When SrRh2Ge2 (space group I4/mmm) (r2SCAN structure) is calculated with r²SCAN + Boltzmann transport with a constant relaxation time (remark: this method missed its lab check on Hall coefficients for a constant mean free path; the mean Hall coefficient's sign depends on the scattering that is assumed), the ordinary RH (B ∥ a, B → 0, 295 K) is 4.82 ×10⁻¹⁰ m³/C, the normal Hall coefficient at 295 K in a weak magnetic field parallel to c (negative for n-type conduction) is -4.32 ×10⁻¹⁰ m³/C and the ordinary Hall coefficient R0 in the weak-field limit at 295 K, averaged over directions (negative for electron-like carriers) is 1.77 ×10⁻¹⁰ m³/C.
We ran DFT-r2SCAN on Cl diffusing interstitially in PtAl2 (space group Fm-3m, no. 225) (highest saddle point for 3D diffusion, Cl coordinated by 2 Al and 2 Pt, host Al displaced from lattice sites) (remark: rough, from a coarse k-mesh) and found that its relaxation volume ΔV_rel is 24.0 Å³.
When an N atom (in C3H10NOSi; bonded to 2 C and Si; accepting an H bond from O) of the adsorbed product of the step O-SiMe2(NMe2)* + H2O → O-SiMe(NMe2)(OH)* + CH4 (earlier: SiMe2(NMe2)2 binds at O-H and loses NMe2 as HNMe2) on α-cristobalite SiO2(101) slab with single (Q3) silanols at a coverage of 4.9 nm⁻² (coverage = 0.61/nm2) is calculated with HSE06 ΔSCF on r²SCAN+rVV10 geometries (remark: not checked against measurements; the product may have lower forms), the N 1s XPS chemical shift vs. N bonded to 2 C and one Si in gas-phase BDMADMS is 0.62 eV.
When monoclinic ZrO2, space group P21/c, with In on 12.5% and Ta on 12.5% of cation sites (fully relaxed, single Zr24In4Ta4O64 SQS) is calculated with r²SCAN+rVV10, the lattice angle β is 98.8 degrees and the average volume per cation is 34.72 Å³.
We ran transition-state theory on ωB97M-V//r²SCAN+rVV10 with a CCSD(T) cluster correction on the reaction GeH2(g) + Cl* → GeH2Cl* (insertion in a surface bond) at a surface Si atom on Cl-covered Si(001)-2×1 (periodic surface cell, 2.36 nm²) (remark: not checked against measurements) and found that its log10 of the rate in s⁻¹ per unoccupied site for gas-phase reactant at 1 Torr crossing the barrier at 400 °C is 2.3, its log10 of the rate in s⁻¹ per unoccupied site for gas-phase reactant at 1 Torr crossing the barrier at 600 °C is 2.2, its log10 of the rate in s⁻¹ per unoccupied site for gas-phase reactant at 1 Torr crossing the barrier at 800 °C is 2.1, its log10 of the rate in s⁻¹ per unoccupied site for gas-phase reactant at 1 Torr crossing the barrier at 1000 °C is 2.1, its log₁₀ of the first-order rate constant for reaction from the adsorbed state, in s⁻¹, at 400 °C is 11.3 and its log₁₀ of the first-order rate constant for reaction from the adsorbed state, in s⁻¹, at 600 °C is 11.6.
We ran ωB97M-V//ωB97X-D3(BJ) on gaseous TaF3Cl2 (name: dichlorotrifluorotantalum) (remark: not checked against measurements) and found that its VIE is 12.70 eV, its adiabatic ionization energy (AIE) is 10.95 eV, its electron affinity at the fixed neutral geometry is 1.28 eV, its adiabatic EA is 2.05 eV and its anion vertical electron detachment energy (VEDE) is 2.69 eV.
We ran r²SCAN+rVV10 on a cluster of 5 W atoms on the clean β-Si3N4(0001) surface (energetically preferred 3D or upright adsorption geometry) (remark: an atom lies within the surface; the surface is metastable, as it has a lower form) and found that its minimum W–W distance within the cluster is 2.43 Å, its shortest distance to a surface N atom is 2.17 Å, its cluster net charge from Bader analysis is 2.68 e, its ms of the cluster (Hirshfeld, net) is 0.1 μB and its metal–support adhesion energy of the whole cluster, with the free cluster held in its adsorbed shape (positive if bound) is 15.40 eV.
When SiHOC(CF3)(CHC(CF3)(O)) adsorbed on Rh(111) is calculated with rev-vdW-DF2 (remark: this method missed its lab check), the E_form relative to H2O, CH4, SiH4, HF and H2 gases is 6.18 eV.
When one Rh atom on free-standing pristine monolayer 1H-MoS2, at 4% biaxial tension (where it lands) is calculated with r²SCAN+rVV10, the Bader charge of Rh is 0.27 e, the Hirshfeld moment on Rh is 0.57 μB, the total magnetization is 1 μB, the minimum Rh–S distance is 2.26 Å and the minimum Rh–Mo distance is 2.66 Å.
When the gas-phase reaction GaF3(CO) → GaF3 + CO is calculated with a collision-limit estimate on PBE0-D3(BJ) (remark: not checked against measurements), the log10 of an upper bound on the high-pressure rate constant in s⁻¹ at 200 °C is 11.2, the log10 of an upper bound on the high-pressure rate constant in s⁻¹ at 300 °C is 12.1 and the log10 of an upper bound on the high-pressure rate constant in s⁻¹ at 400 °C is 12.8.
When vacancy-compensated, anion-doped Pca2₁ ZrO2 with N on 3.12% of anion sites and 1.56% of O sites empty (Zr32O61N2 supercell, 0% biaxial strain in the (111) film plane) is calculated with DFT-r2SCAN (remark: not checked against measurements), the direction-averaged clamped-strain static permittivity is 25.8, the through-thickness static dielectric constant at fixed strain is 26.3, the ⟨ε∞⟩ is 5.12, the long-axis (a) static dielectric constant, strain-clamped is 22.1, the b-axis static k value at fixed strain is 27.1 and the polar-axis (c) static dielectric constant, strain-clamped is 28.1.
When gaseous Co(CO)(NO) (name: carbonyl(nitrosyl)cobalt) is calculated with ωB97M-V without VV10//ωB97X-D3(BJ) (remark: not checked against measurements; spin-contaminated), the average static electronic dipole polarizability is 9.84 Å³.
We ran LAK on r²SCAN geometries on an O atom (bonded to 1 Ga and 3 Zn; 3.93 Å from the defect) at interstitial H (charge -1; as a hydroxyl; nearest metals Ga at 2.2 Å, Ga at 2.4 Å, Zn at 2.4 Å, Zn at 2.6 Å and Zn at 2.7 Å) in non-crystalline Ga-Zn oxide of metal composition Ga:Zn = 1:1 (remark: such values missed their lab check; a learned potential made the glass; metals trap two of the electrons, and in HSE06 such forms are almost never as stable as charge +1; includes a lasting rearrangement of the glass) and found that its ¹⁷O quadrupolar coupling constant C_Q is -1.97 MHz.
We ran transition-state theory on ωB97M-V//r²SCAN+rVV10 on the ligand transfer F* + SiHCl(CH3)2 → H* + SiFCl(CH3)2, which hands H to a top Zn atom (originally bonded to 4 F and 1 O) on fluorinated wz-ZnO(10-10), 11.9 F nm⁻² (1.34 nm^2 surface supercell) (remark: r2SCAN+rVV10 missed its lab check on barriers; other bonds change too; the surface is metastable, as it has a lower form) and found that its base-10 logarithm of the forward rate per unoccupied site in s⁻¹, from the gas at 1 Torr, 150 °C is -0.8, its base-10 logarithm of the forward rate per unoccupied site in s⁻¹, from the gas at 1 Torr, 250 °C is -0.6, its base-10 logarithm of the forward rate per unoccupied site in s⁻¹, from the gas at 1 Torr, 350 °C is -0.4, its log10 of the first-order rate constant in s⁻¹ for reaction of the adsorbed reactant at 150 °C is 5.1, its log10 of the first-order rate constant in s⁻¹ for reaction of the adsorbed reactant at 250 °C is 6.5 and its log10 of the first-order rate constant in s⁻¹ for reaction of the adsorbed reactant at 350 °C is 7.4.
We ran DFT-r2SCAN on an interstitial S atom (S_i) in NiAl (space group Pm-3m, no. 221) (most favorable position, S surrounded by 4 Ni and 2 Al atoms) (remark: rough, from a coarse k-mesh) and found that its relaxation volume ΔV_rel is 23.4 Å³.
When zinc blende GaN with Y on 25% of the cation sites (stress-free, one quasi-random Ga36Y12N48 cell) is calculated with DFT-r2SCAN (remark: the same calculation in HSE06 missed its lab check), the theoretical band gap (counting any defect levels) is 2.14 eV.